Computed values

Formula	Symmetry	System	Functional	Surface energy [J/m²]
ZrTaN	P4/nmm	(110) surface	DFT-r2SCAN	2.1
HfCrCo(113)	Amm2	-	DFT-r2SCAN	2.4
orthorhombic NdCrO$_{3}$(001)	-	-	DFT-r2SCAN	1.7
Sc$_{5}$Sn(621)	Cmcm	-	DFT-r2SCAN	1.2